Simulation summary

Q: What does DFT (r2SCAN) give for a Ga atom (bonded to 4 O; 3.47 Å from the defect) at interstitial H (charge -1; as H on metal; nearest metals Ga at 1.7 Å, Ga at 2.0 Å, Zn at 2.9 Å, Ga at 2.9 Å and Ga at 3.4 Å) in amorphous InGaZnO4 of low density (5.53 g/cm³) (remark: not checked against measurements; a learned potential made the glass; usually not the lowest form at this charge; includes a lasting rearrangement of the glass; without the cell's charged background, about 0.2 eV higher per unit of positive charge; with the core hole its sign may differ)?
A: The initial-state contribution to the Ga 1s binding energy shift from the average over Ga atoms in the defect-free film is -0.08 eV and the initial-state Ga 1s core-level binding energy shift relative to the same atom in the defect-free structure is 0.06 eV.

Q: What does DFT (r2SCAN) give for a Ga atom (bonded to 5 O; 2.88 Å from the defect) at an O vacancy holding one H (charge +1; as H on metal; the missing O was bonded to 3 Ga; nearest metals Ga at 1.8 Å, Ga at 2.0 Å, Ga at 2.9 Å, Ga at 3.0 Å and Ga at 3.4 Å) in amorphous Ga2O3 (remark: not checked against measurements; a learned potential made the glass; without the cell's charged background, about 0.2 eV higher per unit of positive charge; with the core hole its sign may differ)?
A: The initial-state contribution to the Ga 1s binding energy shift from the average over Ga atoms in the defect-free film is 0.27 eV and the initial-state Ga 1s core-level binding energy shift relative to the same atom in the defect-free structure is 0.29 eV.

Task: estimate the DFT (r2SCAN) result for a Ga atom (bonded to 5 O; 3.98 Å from the defect) at an O vacancy (charge +2; the missing O was bonded to 3 Ga; nearest metals Ga at 2.0 Å, Ga at 2.1 Å, Ga at 2.2 Å, Zn at 2.7 Å and Zn at 3.1 Å) in a-In–Ga–Zn–O with cation ratio In:Ga:Zn = 1:2:1 (remark: not checked against measurements; a learned potential made the glass; without the cell's charged background, about 0.2 eV higher per unit of positive charge; with the core hole its sign may differ).
Answer: initial-state contribution to the Ga 1s binding energy shift from the average over Ga atoms in the defect-free film 0.05 eV and initial-state Ga 1s core-level binding energy shift relative to the same atom in the defect-free structure -0.01 eV

Task: estimate the DFT (r2SCAN) result for a Ga atom (bonded to 4 O; 3.12 Å from the defect) at an O vacancy holding one H (charge +1; as H on metal; the missing O was bonded to 1 In and 2 Ga; nearest metals Ga at 1.8 Å, In at 2.1 Å, Ga at 2.8 Å, Ga at 3.2 Å and Ga at 3.2 Å) in amorphous In-Ga-Zn oxide (In:Ga:Zn = 1:3:2) (remark: not checked against measurements; a learned potential made the glass; without the cell's charged background, about 0.2 eV higher per unit of positive charge; with the core hole its sign may differ).
Answer: initial-state contribution to the Ga 1s binding energy shift from the average over Ga atoms in the defect-free film 0.17 eV and initial-state Ga 1s core-level binding energy shift relative to the same atom in the defect-free structure -0.04 eV